DFT results

Hf$_{5}$Ti$_{3}$W$_{6}$ (space group Pm); r²SCAN; average DOS within approximately ±0.4 eV of the Fermi level 1.157 states/eV per atom
W3NbSe8 (space group P-6m2); r²SCAN; average DOS within approximately ±0.4 eV of the Fermi level 0.228 states/eV per atom
Zr$_{4}$AlIn (space group Pmmn); GGA-PBEsol; average DOS within approximately ±0.4 eV of the Fermi level 0.956 states/eV per atom; configurational energy (P-6m2 ordering taken as zero) -4.857 meV/atom
Fe$_{3}$B (triiron boride) (space group I-42m), -3.6% equibiaxial strain in (100); DFT-LDA; average DOS within approximately ±0.4 eV of the Fermi level 1.204 states/eV per atom; spin polarization ratio near the Fermi energy 7.46 %; largest single-site spin moment (m$_{max}$) 1.392 Bohr magnetons
Fe7Co5PdNi (space group P4mm); GGA-PBEsol; average DOS within approximately ±0.4 eV of the Fermi level 0.937 states/eV per atom; spin polarization ratio near the Fermi energy -63.49 %; largest single-site spin moment (m$_{max}$) 2.802 Bohr magnetons
Hf$_{5}$Zr$_{3}$N$_{8}$ (space group P2/m); DFT-LDA; average DOS within approximately ±0.4 eV of the Fermi level 0.293 states/eV per atom
ZrCrSi$_{4}$C$_{6}$ (space group Pmm2); HSE; average DOS within approximately ±0.4 eV of the Fermi level 0.076 states/eV per atom; spin polarization ratio near the Fermi energy 57.54 %; largest single-site spin moment (m$_{max}$) 2.168 Bohr magnetons
Re$_{3}$Al$_{5}$ (space group Cmmm); r²SCAN; average DOS within approximately ±0.4 eV of the Fermi level 0.716 states/eV per atom
Zr$_{3}$Bi$_{2}$Sb (space group Cmcm), uniaxially strained by -3% along [010]; r²SCAN; average DOS within approximately ±0.4 eV of the Fermi level 0.587 states/eV per atom; uniaxial stress (tension positive) -5.654 GPa
Cr$_{2}$MoAg$_{12}$ (space group I4/m); r²SCAN; average DOS within approximately ±0.4 eV of the Fermi level 0.405 states/eV per atom; spin polarization ratio near the Fermi energy 15.93 %; largest single-site spin moment (m$_{max}$) 4.051 Bohr magnetons
LaCoNiGa$_{5}$ (space group C2/m); HSE; average DOS within approximately ±0.4 eV of the Fermi level 0.293 states/eV per atom
orthorhombic Ti2FeIr2PdZnGa (space group I212121, no. 24), +2.4% uniaxial strain along [100], other dimensions held; HSE; average DOS within approximately ±0.4 eV of the Fermi level 0.337 states/eV per atom; spin polarization ratio near the Fermi energy 10.04 %; largest single-site spin moment (m$_{max}$) 2.696 Bohr magnetons
NbWS$_{2}$Se$_{2}$ (space group P-3m1); LDA (VWN); average DOS within approximately ±0.4 eV of the Fermi level 0.389 states/eV per atom
ZrRuSi (space group Pnma), uniaxially strained by -2.4% along [001]; GGA-PBEsol; average DOS within approximately ±0.4 eV of the Fermi level 0.511 states/eV per atom; elastic strain energy 3.026 meV/atom; uniaxial stress (tension positive) -2.548 GPa
Fe$_{5}$Ge$_{2}$ (space group Ibam), +2% biaxial (001) strain at constant perpendicular cell length; HSE; average DOS within approximately ±0.4 eV of the Fermi level 0.367 states/eV per atom; spin polarization ratio near the Fermi energy -31.73 %; largest single-site spin moment (m$_{max}$) 2.975 Bohr magnetons
Sc$_{3}$Ti$_{3}$Rh$_{4}$In$_{6}$ (space group Amm2); GAM; average DOS within approximately ±0.4 eV of the Fermi level 0.743 states/eV per atom
C$_{12}$H$_{12}$Br$_{4}$CuN$_{2}$ (space group P-1), +0.8% equibiaxial strain in (100); r2SCAN+D3(BJ) (remark: doubtful: a missing or small moment may come from starting with too little spin, or none); average DOS within approximately ±0.4 eV of the Fermi level 0.086 states/eV per atom
Pt$_{3}$CuNiAl$_{3}$ (space group I4mm), +2% biaxial (100) strain at constant perpendicular cell length; GGA-PBEsol; average DOS within approximately ±0.4 eV of the Fermi level 0.476 states/eV per atom; elastic strain energy 10.91 meV/atom; average in-plane stress (tensile positive) 6.748 GPa
Cr$_{2}$Te$_{2}$BrI (space group Pmm2), ferromagnetic order; r2SCAN+rVV10; average DOS within approximately ±0.4 eV of the Fermi level 0.216 states/eV per atom; spin polarization ratio near the Fermi energy 61.41 %; largest single-site spin moment (m$_{max}$) 3.341 Bohr magnetons
Ge$_{3}$NbO$_{8}$ (space group Cmmm), lattice parameters set to Hf$_{3}$NbO$_{8}$ values; r²SCAN; average DOS within approximately ±0.4 eV of the Fermi level 0.163 states/eV per atom
Ta$_{2}$NbWSe$_{8}$ (space group Pmm2); TM; average DOS within approximately ±0.4 eV of the Fermi level 0.568 states/eV per atom
Ag$_{6}$Pd$_{2}$Sn$_{3}$Sb (space group Pmm2); GGA-PBEsol; average DOS within approximately ±0.4 eV of the Fermi level 0.441 states/eV per atom
Sb$_{4}$As$_{2}$SeS$_{2}$ (space group P-1), C2/m ordered phase; optB88-vdW; average DOS within approximately ±0.4 eV of the Fermi level 0.186 states/eV per atom
Pd8Sn3 (space group C2/m), +4.5% uniaxial strain along [100], other dimensions held; WC (remark: doubtful: the average over energy may be far from the value at the Fermi level itself, and can even change the other way); average DOS within approximately ±0.4 eV of the Fermi level 0.476 states/eV per atom
Cd$_{2}$HgMg$_{2}$S$_{4}$Se (space group Imm2); r²SCAN; average DOS within approximately ±0.4 eV of the Fermi level 0.115 states/eV per atom
VSn$_{2}$TaTe$_{7}$Se (space group Pm), under an applied pressure of 8 GPa; r2SCAN+rVV10; average DOS within approximately ±0.4 eV of the Fermi level 0.440 states/eV per atom
Be$_{8}$HfTa$_{3}$ (space group Fmmm); GGA-PBEsol; average DOS within approximately ±0.4 eV of the Fermi level 0.356 states/eV per atom; shear modulus (VRH average) 140.4 GPa; Hill Young's modulus E$_{H}$ 328.4 GPa; Poisson's ratio (Voigt–Reuss–Hill average) 0.169; polycrystalline longitudinal sound velocity 6.099 km/s; transverse elastic wave velocity in the polycrystal 3.848 km/s
Y$_{2}$BiTe (space group Imma); r²SCAN; average DOS within approximately ±0.4 eV of the Fermi level 0.402 states/eV per atom; configurational energy (R-3m ordering taken as zero) -2.221 meV/atom
PdNi7Ge4 (space group P-3m1); r²SCAN; average DOS within approximately ±0.4 eV of the Fermi level 0.512 states/eV per atom
InCuO (space group P2$_{1}$/m), under an applied pressure of 4.5 GPa; MS1; average DOS within approximately ±0.4 eV of the Fermi level 0.164 states/eV per atom
TaW3S2Se6 (space group P-6m2); rev-vdW-DF2; average DOS within approximately ±0.4 eV of the Fermi level 0.188 states/eV per atom
Ta$_{11}$NbCr$_{4}$ (space group Pm-3m); r²SCAN; average DOS within approximately ±0.4 eV of the Fermi level 1.188 states/eV per atom